First-principles data

Within r²SCAN+U, Cu1 O4 Pd2 [Fd-3m, cubic] is found to have a distance between the nearest copper and oxygen atoms of 2.04 Å and a distance between the nearest palladium and oxygen atoms of 2.07 Å.
Ca2PdPt3Sn4 [P-4m2] was studied in r2SCAN, where its distance between the nearest platinum and tin atoms equals 2.61 Å, its distance between the nearest palladium and tin atoms equals 2.65 Å and its distance between the nearest calcium and palladium atoms equals 3.45 Å.
Within r2SCAN, Cu2 Ga1 Y2 [Cmmm, orthorhombic] is found to have a nearest-neighbour Cu–Cu distance of 2.49 Å, a distance between the nearest copper and gallium atoms of 2.67 Å and a distance between the nearest yttrium and copper atoms of 2.90 Å.
Within r2SCAN, Mn1 Nb2 Ta2 [I4/mmm, tetragonal] is found to have a distance between the nearest tantalum and manganese atoms of 2.69 Å and a nearest-neighbour Nb–Nb distance of 2.79 Å.
Within r2SCAN, ordered Li2Te0.5S0.5 [P4/mmm, tetragonal] is found to have a distance between the nearest lithium and sulfur atoms of 2.56 Å and a distance between the nearest lithium and tellurium atoms of 2.73 Å.
Within r2SCAN, Fe1 Ni1 P1 [P4/nmm, tetragonal] is found to have a distance between the nearest nickel and phosphorus atoms of 2.15 Å and a distance between the nearest iron and phosphorus atoms of 2.29 Å.
Sc6RhSe2 [P-62m] was studied in r2SCAN, where its distance between the nearest scandium and rhodium atoms equals 2.64 Å and its distance between the nearest scandium and selenium atoms equals 2.86 Å.
Ca2 Co1 Si2 [C2/m, monoclinic] was studied in r2SCAN, where its distance between the nearest cobalt and silicon atoms equals 2.27 Å and its distance between the nearest calcium and silicon atoms equals 2.90 Å.
Within r2SCAN, Ag4 Au3 Mn1 [C2/m, monoclinic] is found to have a nearest-neighbour Ag–Ag distance of 2.85 Å, a nearest-neighbour Au–Au distance of 2.86 Å and a distance between the nearest manganese and gold atoms of 2.87 Å.
Within r2SCAN, ErNi5Si3 [Pnma] is found to have a distance between the nearest nickel and silicon atoms of 2.23 Å and a distance between the nearest erbium and silicon atoms of 2.88 Å.
Pd2Ag3Au2 [C2/m] was studied in r2SCAN, where its distance between the nearest palladium and gold atoms equals 2.81 Å, its nearest-neighbour Ag–Ag distance equals 2.85 Å and its distance between the nearest silver and gold atoms equals 2.85 Å.
Ni2 Si3 Y2 [Cmcm, orthorhombic] was studied in r2SCAN, where its nearest-neighbour Si–Si distance equals 2.37 Å, its distance between the nearest nickel and silicon atoms equals 2.39 Å, its distance between the nearest yttrium and nickel atoms equals 2.83 Å and its distance between the nearest yttrium and silicon atoms equals 2.87 Å.
Within r²SCAN+rVV10, TlMn2Se4 [P2/m] is found to have a distance between the nearest manganese and selenium atoms of 2.52 Å and a distance between the nearest thallium and selenium atoms of 3.20 Å.
Within r2SCAN, Pt12In3Sn [P4/mmm] is found to have a distance between the nearest platinum and indium atoms of 2.83 Å, a nearest-neighbour Pt–Pt distance of 2.84 Å and a distance between the nearest platinum and tin atoms of 2.84 Å.
Within r2SCAN, Al1 Ca4 F1 O19 Si4 Ti3 [P-1, triclinic] is found to have a distance between the nearest silicon and oxygen atoms of 1.63 Å, a distance between the nearest aluminum and fluorine atoms of 1.84 Å, a distance between the nearest titanium and oxygen atoms of 1.85 Å, a distance between the nearest calcium and oxygen atoms of 2.25 Å and a distance between the nearest calcium and fluorine atoms of 2.29 Å.
Within r2SCAN, Co3 Mg2 Si1 [R-3m, rhombohedral] is found to have a distance between the nearest cobalt and silicon atoms of 2.39 Å and a distance between the nearest magnesium and cobalt atoms of 2.81 Å.
Within r2SCAN, La2Sc3Ge4 [P21/c] is found to have a distance between the nearest scandium and germanium atoms of 2.76 Å and a distance between the nearest lanthanum and germanium atoms of 3.00 Å.
Within r2SCAN, Dy5 Ir4 Si10 [P4/mbm, tetragonal] is found to have a nearest-neighbour Si–Si distance of 2.37 Å, a distance between the nearest iridium and silicon atoms of 2.38 Å and a distance between the nearest dysprosium and silicon atoms of 2.88 Å.
Within r²SCAN+U, F3 O3 V2 [C2, monoclinic] is found to have a distance between the nearest vanadium and oxygen atoms of 1.62 Å and a distance between the nearest vanadium and fluorine atoms of 1.82 Å.
ordered Ba0.5Ca0.5CrO4 [P-3m1, trigonal] was studied in r2SCAN, where its distance between the nearest chromium and oxygen atoms equals 1.62 Å, its distance between the nearest calcium and oxygen atoms equals 2.32 Å and its distance between the nearest barium and oxygen atoms equals 2.79 Å.
C20H8F6O6 [P-1, triclinic] was studied in r²SCAN+rVV10, where its distance between the nearest carbon and hydrogen atoms equals 1.08 Å, its distance between the nearest carbon and oxygen atoms equals 1.20 Å, its nearest-neighbour C–C distance equals 1.21 Å and its distance between the nearest carbon and fluorine atoms equals 1.34 Å.
MoIr2Zn [P4/mmm] was studied in r2SCAN, where its distance between the nearest iridium and zinc atoms equals 2.66 Å and its distance between the nearest molybdenum and iridium atoms equals 2.70 Å.
MnC6O2N6H8 [C2/m, monoclinic] was studied in r²SCAN+rVV10, where its distance between the nearest oxygen and hydrogen atoms equals 0.98 Å, its distance between the nearest carbon and hydrogen atoms equals 1.09 Å, its distance between the nearest carbon and nitrogen atoms equals 1.17 Å and its distance between the nearest manganese and oxygen atoms equals 2.16 Å.
Fe1 Mo1 O4 [C2, monoclinic] was studied in r²SCAN+U, where its distance between the nearest molybdenum and oxygen atoms equals 1.73 Å and its distance between the nearest iron and oxygen atoms equals 2.02 Å.